First-principles data

[HSE06@PBE] 4H-zinc sulphide: theoretical electronic band gap = 3.2 eV; vs experiment: band gap 3.85 eV (4H)
[LDA] orthorhombic TiNbB2 [Amm2, #38], Mo dopant on a Nb site (Mo_Nb), 1 in 7: DOS near EF (about ±0.4 eV) = 0.392 states/eV per atom
[PET-OMAD-S (machine-learned potential)] tetragonal HfTiN2 [P4/nmm, #129]: lowest zone-centre optic mode frequency (negative when imaginary) = 110.5 cm^-1
[r2SCAN] orthorhombic TaNb5P6 [Imm2, #44], (010) facet, 15.1 Å film (remark: doubtful: it includes the strain energy of another functional's geometry): surface energy γ = 2.8 J m⁻²
[r2SCAN] tetragonal MoGeSi [I4mm, #107], (110) facet, 11.6 Å film: DOS near EF (about ±0.2 eV) = 0.436 states/eV per atom
[PBE] In2Ga2AlP5 [R3m]: average volume per atom = 23 Å³ per atom
[PBEsol] TiSi [Cmmm], (100) surface, 7.3 Å film: DOS near EF (about ±0.2 eV) = 0.734 states/eV per atom
[revPBE] rhombohedral LaSc2BiO6 [R3, #146], neutral native Bi interstitial (Bi_i), 30-atom cell: net magnetic moment of the simulation cell (spin only) = 1 Bohr magnetons, largest atomic spin magnetic moment = 0.459 Bohr magnetons
[PBEsol] PdSeS [P21/c], neutral Pd vacancy (next to 4 S), 24-atom cell, from the pure elements: ΔEf = 1.4 eV
[PET-OMat-S (machine-learned potential)] orthorhombic Pb5SeTe4 [Fmmm, #69], Ag dopant on a Pb site (Ag_Pb) (next to 4 Se and 2 Te), 1 in 15 (remark: doubtful): substitution energy = 1.2 eV
[WC] orthorhombic PtNiSi2 [Pmn21, #31], (010) facet, 10.8 Å film: surface energy γ = 2.1 J m⁻²
[PET-MAD-S 1.6+D3(BJ) (machine-learned potential)] rhombohedral In2TeSe [R3m, #160]: lowest zone-centre optic mode frequency (negative when imaginary) = 35.10 cm^-1
[r2SCAN] cubic LiPd2Cu [Fm-3m, #225], (110) facet, 8.5 Å film (remark: doubtful): DOS near EF (about ±0.2 eV) = 0.461 states/eV per atom
[PBEsol] trigonal Sn2PbSeTe2 [P3m1, #156], neutral Pb-on-Sn antisite (Pb_Sn) (next to 6 Te), 24-atom cell, from the pure elements: ΔEf = -0.1 eV
[PBE] hexagonal close-packed nickel, (0001) facet, 6.1 Å film (remark: doubtful): net spin moment = 0.6 Bohr magnetons per atom
[revPBE] Co3NiSi8 [Pmmm], neutral Co vacancy (site 2 of 2), 24-atom cell, from the pure elements (remark: doubtful: it includes the strain energy of another functional's geometry): ΔEf = 2.3 eV
[r2SCAN+D3(BJ)] monoclinic SnSiGe4N8 [C2/m, #12]: electron effective mass = 0.22 mₑ
[r2SCAN] monoclinic Pt3Pd2Ni3Si4 [Pm, #6], Ge dopant on a Si site (Ge_Si) (next to 2 Ni, 1 Pd and 4 Pt), 1 in 8: substitution energy = 0.8 eV
[HSE06] Mg3Zn2O5 [Immm], (001) surface, 15.1 Å film: theoretical electronic band gap = 2.7 eV
[revPBE] monoclinic Nb2WMo2 [C2/m, #12], (110) facet, 8.5 Å film: DOS near EF (about ±0.2 eV) = 0.818 states/eV per atom
[PBEsol] rhombohedral ScAl2BiO6 [R3, #146]: compression modulus = 168 GPa
[PET-OMat-S (machine-learned potential)] B2 CoGa [Pm-3m, #221], (110) facet, 12.2 Å film: surface energy γ = 1.3 J m⁻²
[HSE06@PBE] hexagonal La2O3 [P-3m1], (11-20) surface, 7.8 Å film: electron affinity (EA) = 1.0 eV; vs experiment: La2O3 (P-3m1): electron affinity 1.9 eV
[PBE] cubic Cs2CaZnBr6 [Fm-3m, #225]: heat of formation = -1.7 eV per atom